Simulation summary

HISS gives F on O's site in amorphous In-Ga-Zn oxide (In:Ga:Zn = 3:2:1) (at an O site originally bonded to Ga at 1.88 Å, Ga at 1.89 Å, In at 2.25 Å, In at 2.29 Å) (remark: a learned potential made the glass; not checked against measurements; one site in one model) a reaction energy Er for occupying the vacant O site from ½F2 (charge state going from 0 to +1, electron chemical potential at the CBM, negative if downhill) of -4.31 eV and a reaction energy Er for occupying the vacant O site from ½F2 (charge state going from +2 to +1, electron chemical potential at the CBM, negative if downhill) of -5.51 eV.